When HF (space group Cmcm) is calculated with r2SCAN+rVV10, the energy spacing of the two uppermost valence bands is 0.00 eV.
When Tl2CdSnS4 (space group I-42m) is calculated with r2SCAN+rVV10, the energy spacing of the two uppermost valence bands is 1.07 eV.